DFT results

compound  symmetry  functional  reflectance at 450 nm [%]  reflectance at 550 nm [%]  reflectance at 633 nm [%]  reflectance at 650 nm [%]
LaBi5  Cmmm  r2SCAN+rVV10  69  70  71  71
BaAlV$_{2}$O$_{8}$  P-3m1  r²SCAN  11  10  8  8
Ca$_{3}$Mg$_{4}$Rh$_{4}$  Immm  r²SCAN  54  53  56  57
ZrMnNi$_{6}$  P4/mmm  r²SCAN  59  62  61  60
Zr$_{2}$Ag  I4/mmm  r²SCAN  62  56  58  58
ScPd$_{5}$Se  P4/mmm  r²SCAN  52  55  58  58
MgRhBi  F-43m  r²SCAN  34  46  49  49
CaRhGa6  P4/mmm  r²SCAN  57  57  58  57
YbCuBi  P6$_{3}$mc  r²SCAN  58  47  42  41
SrLaMgZn  F-43m  r²SCAN  49  71  62  60
RhCu2Au  P4/mmm  r²SCAN  60  65  65  66
Ca$_{3}$YSc$_{3}$Te$_{8}$  R-3m  r2SCAN+rVV10  26  32  26  25